We ran transition-state theory on rev-vdW-DF2//r2SCAN+rVV10 on MoF6 adsorbed on a full inhibitor layer of acetylacetone (enol) (bound by Hacac → C5H7O2* + ½ H2; 2.7 per nm²) on clean W(110) (1.48 nm² supercell, gas pressure 10 Pa) (remark: not checked against measurements; each molecule is taken to wait as the bound ion; it binds more strongly between the inhibitors; the adsorbed precursor is ionized, so this holds only at about one per cell; with estimated vibrations) and found that its log10(θ) at adsorption-desorption equilibrium for the intact molecule, 400 °C, reactions ignored is -3.8.

We ran transition-state theory on optB88-vdW//r2SCAN+rVV10 on H2 adsorbed on a full inhibitor layer of hexafluoroacetylacetone (enol) (bound by Hhfac + OH* → C5HO2F6* + H2O; 0.7 per nm²) on methylated amorphous SiO2 as a model for SiOCH, with 2.8 Si–CH3 nm⁻² and 1.4 OH nm⁻² (1.45 nm² supercell, gas pressure 10 Pa) (remark: r2SCAN+rVV10 missed its lab check on layers' densities and losses; one patch of a glass that a learned potential made; the slab may have a lower form) and found that its log10(θ) at adsorption-desorption equilibrium for the intact molecule, 250 °C, reactions ignored is -7.1.

We ran transition-state theory on rev-vdW-DF2//r2SCAN+rVV10 on bis(cyclopentadienyl)ruthenium adsorbed on a full inhibitor layer of aniline (bound by aniline → C6H6N* + ½ H2; 5.4 per nm²) on clean Cu(111) (1.48 nm² supercell, gas pressure 10 Pa) (remark: not checked against measurements; with estimated vibrations) and found that its log10(θ) at adsorption-desorption equilibrium for the intact molecule, 250 °C, reactions ignored is -9.4.

We ran transition-state theory on r2SCAN+rVV10 on RuO4 adsorbed on a full inhibitor layer of acetic acid (bound by AcOH + NH2* → C2H3O2* + NH3; 4.3 per nm²) on amorphous Si3N4 with 4.3 NH2 and 4.3 NH per nm² (1.16 nm² cell, gas at 10 Pa) (remark: not checked against measurements; one patch of a glass that a learned potential made; the slab has a lower form; with estimated vibrations) and found that its log10(θ) at adsorption-desorption equilibrium for the intact molecule, 250 °C, reactions ignored is -5.8.